Crystal & System & Functional & Remark & Si-Cl distance in the transition state (breaking bond) [Å] & Magnitude of the transition state's imaginary frequency (rigid slab) [cm-1] & Net Bader charge on the adsorbate in the transition state [e] & Zero-point correction to the forward barrier [eV] \\
\hline
the reaction Si2Cl6* → SiCl2SiCl3* + Cl* on Si-terminated C54-TiSi2(111) precovered with 8.8 Si per nm² & 1.36 nm² cell & rev-vdW-DF2 & DFT didn't follow the whole path & 2.19 & 36 & -0.42 & -0.02 \\